DFT results

aqueous [Co(C2H7O7P2)(H2O)4]⁺, octahedral, quartet, ligand bound by 2 phosphoryl O, protonated at alcohol O and phosphoryl O ×3; ligand, in any protonation state: 1-hydroxyethane-1,1-diphosphonate by B3LYP-D4/C-PCM with no outer waters -> O-H bond length of the most positive H 0.976 Å, zero-point energy 572.1 kJ/mol, coordination number of Co 6
[Ga(H3SiO4)(OH)(H2O)4]⁺(aq), octahedral, singlet, ligand bound by 1 O, protonated at O ×3; ligand, in any protonation state: silicate by B3LYP-D4/C-PCM with no outer waters -> O-H bond length of the most positive H 0.972 Å, zero-point energy 421.9 kJ/mol, coordination number of Ga 6
[Cu(NO2)(H2O)5]⁺(aq), octahedral, doublet, ligand bound by 1 N; ligand, in any protonation state: nitrite by B3LYP-D4/C-PCM with no outer waters -> O-H bond length of the most positive H 0.972 Å, zero-point energy 349.9 kJ/mol, coordination number of Cu 6
[AgI(H2O)] species in an aqueous medium, linear complex, total spin 0 by B3LYP-D4/C-PCM with no outer waters -> O-H bond length of the most positive H 0.972 Å, zero-point energy 64.4 kJ/mol, coordination number of Ag 2
aqueous-phase [Ru(C6H5O3)(H2O)4]2+, octahedral, doublet, ligand bound by 1 carbonyl O and 1 phenolic O; ligand, in any protonation state: maltolate by B3LYP-D4/C-PCM with no outer waters -> O-H bond length of the most positive H 0.974 Å, zero-point energy 538.7 kJ/mol, coordination number of Ru 6
[SnCl(OH)2]⁻(aq), singlet trigonal-pyramidal species by B3LYP-D4/C-PCM with no outer waters -> O-H bond length of the most positive H 0.970 Å, zero-point energy 64.9 kJ/mol, coordination number of Sn 3
[Hf(C3H2O4)(OH)2(H2O)3] species in an aqueous medium, distorted pentagonal bipyramidal, singlet, ligand bound by 2 carboxyl O; ligand, in any protonation state: malonate by B3LYP-D4/C-PCM with no outer waters -> O-H bond length of the most positive H 0.971 Å, zero-point energy 399.9 kJ/mol, coordination number of Hf 7
[CoCl(H2O)5]⁺(aq), quartet state, octahedral geometry by B3LYP-D4/C-PCM with no outer waters -> O-H bond length of the most positive H 0.971 Å, zero-point energy 323.8 kJ/mol, coordination number of Co 6
[Co(C6H4O2)(H2O)4] species in an aqueous medium, octahedral, quartet, ligand bound by 2 phenolic O; ligand, in any protonation state: catecholate by B3LYP-D4/C-PCM with no outer waters -> O-H bond length of the most positive H 0.970 Å, zero-point energy 479.2 kJ/mol, coordination number of Co 6
[Cu(HO2)3(H2O)]⁻(aq), square planar, doublet, ligand bound by 3 O, protonated at O ×3; ligand, in any protonation state: peroxide by B3LYP-D4/C-PCM with no outer waters -> O-H bond length of the most positive H 0.971 Å, zero-point energy 195.4 kJ/mol, coordination number of Cu 4
aqueous [VO(C3H2O4)(OH)(H2O)2], distorted octahedral, singlet, ligand bound by 2 carboxyl O; ligand, in any protonation state: malonate by B3LYP-D4/C-PCM with no outer waters -> O-H bond length of the most positive H 0.973 Å, zero-point energy 318.1 kJ/mol, coordination number of V 6
[Sn(C2H4NO2)(OH)3(H2O)] species in an aqueous medium, distorted octahedral, singlet, ligand bound by 1 amine N and 1 carboxyl O; ligand, in any protonation state: glycinate by B3LYP-D4/C-PCM with no outer waters -> O-H bond length of the most positive H 0.973 Å, zero-point energy 350.5 kJ/mol, coordination number of Sn 6